Calculations on C$_{16}$H$_{40}$Br$_{6}$Mg$_{4}$O$_{5}$ (No. 82) with r²SCAN+rVV10 yield an average atomic basin volume of magnesium from Bader analysis of 5.7 Å^3, an average atomic basin volume of hydrogen from Bader analysis of 6.8 Å^3, an average atomic basin volume of carbon from Bader analysis of 9.0 Å^3, an average atomic basin volume of oxygen from Bader analysis of 13.5 Å^3 and an average atomic basin volume of bromine from Bader analysis of 40.6 Å^3.

With DFT-r2SCAN, we obtain for FeCo$_{2}$Pt (No. 139) a d$_{NN}$(Co–Co) of 2.59 Å and a minimum Fe–Pt interatomic distance of 2.59 Å.